Calculated properties

V₄SiC₂As (P-6m2, hexagonal); r2SCAN; 3d orbital population per V atom (occupied states) 3.9; centre of gravity of the occupied V 3d states with respect to the Fermi energy -2.94 eV; 3p orbital population per Si atom (occupied states) 2.9; centre of gravity of the occupied Si 3p states with respect to the Fermi energy -3.78 eV; 2p orbital population per C atom (occupied states) 3.3; centre of gravity of the occupied C 2p states with respect to the Fermi energy -4.66 eV
C₈H₅Br₃FNO (P-1, triclinic); r2SCAN; r²SCAN energy gap without spin-orbit interaction 2.81 eV
SnPt₅ (R32, rhombohedral); r2SCAN; mean Bader effective charge QB of Pt -0.25 e; mean Bader effective charge QB of Sn 1.24 e
ZnHg₂BaF₈ (P2/m, monoclinic); r2SCAN; computed minimum direct band gap with spin-orbit coupling 2.28 eV
Sr2HgSb2 (Cmc21); r2SCAN+rVV10; 5d orbital population per Hg atom (occupied states) 9.9; occupied Hg 5d band center relative to the valence band maximum -7.42 eV; 5s orbital population per Sb atom (occupied states) 1.8; occupied Sb 5s band center relative to the valence band maximum -8.95 eV; 5p orbital population per Sb atom (occupied states) 4.7; occupied Sb 5p band center relative to the valence band maximum -1.77 eV
HoWO4Br (P-1); r2SCAN; shear modulus G 26.3 GPa; elastic modulus 68.6 GPa; Poisson's ratio (μ) 0.30; ρ 6.61 g/cm^3; bulk modulus (K) 57.4 GPa; A^U 1.4
IrCoZnO₆ (P-31c, trigonal); r2SCAN+U; 2p orbital population per O atom (occupied states) 4.8; centre of gravity of the occupied O 2p states with respect to the Fermi energy -3.70 eV
PtNi₂LaB (Imma, orthorhombic); r2SCAN; 5d orbital population per La atom (occupied states) 2.1; centre of gravity of the occupied La 5d states with respect to the Fermi energy -2.77 eV; 4f orbital population per La atom (occupied states) 0.2; centre of gravity of the occupied La 4f states with respect to the Fermi energy -2.16 eV; 3d orbital population per Ni atom (occupied states) 8.8; centre of gravity of the occupied Ni 3d states with respect to the Fermi energy -2.04 eV